| formula | symmetry | case | theory | remark | result |
|---|---|---|---|---|---|
| S2V | P6_3/mmc, hexagonal | at the lattice parameters of NbS2 | HSE06+D3(BJ) | - | maximum local spin moment 1.170 μB |
| Sr3GaO | Pm-3m | - | vdW-DF3-opt2 | - | volume 26 A^3/atom |
| CdGaSbTe | R3m, rhombohedral | biaxially strained by +0.75% in the (0001) plane | B3PW91 | - | volume 32 A^3/atom |
| orthorhombic OsB2 | Pmmn | at 6 GPa | LDA | - | density of electronic states g(E) within roughly 0.2 eV on either side of the Fermi level 0.206 states/eV per atom |
| Ta8In | I4/mmm | on the lattice of Ta8Al | AM05 | - | density of electronic states g(E) within roughly 0.2 eV on either side of the Fermi level 0.962 states/eV per atom |
| Al2As2Cs2S | C2/m, monoclinic | external pressure of 8 GPa | B3LYP | - | volume 26 A^3/atom |
| TiNbCu3Al | Amm2 | - | HSE12s | - | density of electronic states g(E) within roughly 0.2 eV on either side of the Fermi level 0.431 states/eV per atom |
| Ti4NiPd | P4/mmm | - | r2SCAN | without LO-TO splitting | highest optical phonon frequency at Γ 323 cm⁻¹ |
| In2NAs | P3m1 | +1.5% biaxial strain in the (10-10) plane | r2SCAN | - | unit-cell parameter c 6.661 angstrom; mass density 6.058 g/cc; ⟨dNN⟩ 2.303 angstrom; shortest In–neighbor distance in the first coordination shell 2.180 angstrom; maximum distance from In to its first-shell neighbors 2.332 angstrom; strain component in the direction normal to (10-10) -1.375 % |
| AgCuMnSe4Sn | I-4, tetragonal | at the lattice parameters of CuAgHgSnSe4 | r2SCAN | - | ⟨dNN⟩ 2.510 angstrom; ⟨dNN⟩ (Mn site, 4-fold coordination) 2.599 angstrom |
| Rh2TiW3 | Fmm2, orthorhombic | - | BEEF-vdW | - | density of electronic states g(E) within roughly 0.2 eV on either side of the Fermi level 0.932 states/eV per atom |
| C2HfNNb2 | P3m1, trigonal | - | PBEsol | - | lowest ω_opt(Γ) (< 0 if imaginary) 117.4 cm⁻¹ |